| Formula | Case | Method | e²qQ/h of ²⁷Al [MHz] | η | Local spin population from Voronoi analysis [electrons] | PAW-sphere s spin population of the atom [electrons] | p-projected spin magnetization within the atom's PAW sphere [electrons] | N$_d$↑ − N$_d$↓ in the atom's PAW sphere [electrons] |
|---|---|---|---|---|---|---|---|---|
| α-Al$_2$O$_3$ | Co$_{\mathrm{i}}$, charge +1, spin 1, about S6 symmetry, nucleus: Al with 6 O at 1.84 to 2.01 Å and 1 Co at 2.18 Å, 2.18 Å from the atom with the most spin, mean of 2 alike | DFT-HSE06 | -5.38 | 0.00 | -0.013 | -0.004 | -0.005 | -0.003 |